step from cyclo[CCH(O)CH2CH2CHCHCH2CH2]* and O* (initial state) to cyclo[CCH(O)CH2CH2CCHCH2CH2]* and OH* (final state) on the Rh(100) facet
functional: rev-vdW-DF2
remark: this method missed its lab check
activation barrier from the separately adsorbed reactants: 1.12 eV

the reaction MoF5* + Zn* → MoF4* + ZnF* on Mo(110) precovered with 14.3 Zn per nm², 1.12 nm² cell
functional: r²SCAN+rVV10//rev-vdW-DF2
remark: the same calculation in rev-vdW-DF2 missed its lab check on clean surfaces' barriers; the saddle has no imaginary mode on a rigid slab; the barrier may be too low, as DFT didn't follow the whole path; a lower minimum lies just before the saddle; DFT didn't follow the whole path; the top lies below the separated reactants or products
activation barrier from the separately adsorbed reactants: -0.06 eV

Ru(acac)3* + H* → Ru(acac)2* + Hacac* step on ruthenium (10-15), Hacac: acetylacetone (enol), acac: acetylacetonate
functional: rev-vdW-DF2
remark: this method missed its lab check; the path may rise further; the barrier may be far too high, as the path may not begin at the reactant's lowest pose; only an estimate, as no saddle converged
activation barrier from the separately adsorbed reactants: 0.50 eV